## bare CoSi2(111), ending in a Si-Co-Si trilayer, ordered monolayer of the phosphonic acid C18H39O3P (R-PO(OH)2 → RPO3H* + ½ H2, R = octadecyl), areal density 4.1 nm⁻², 2-molecule supercell
rev-vdW-DF2 results
remark: this kind of calculation missed its lab check; such tilts were far too large; a proton has passed between the heads, so the equation gives their average form; includes a rearrangement of the surface
average inclination of the tails to the substrate normal: 44 °

## non-crystalline In-Ga oxide of metal composition In:Ga = 1:2, O atom (bonded to 3 In and 1 Ga; 2.67 Å from the defect) at interstitial H (charge -1; as H on metal; nearest metals Ga at 1.7 Å, In at 1.9 Å, Ga at 3.1 Å, Ga at 3.2 Å and In at 3.2 Å)
HSE06 on r²SCAN geometries results
remark: such values missed their lab check; a learned potential made the glass; usually not the lowest form at this charge; includes a lasting rearrangement of the glass
C_Q (e²qQ/h) of ¹⁷O: -1.60 MHz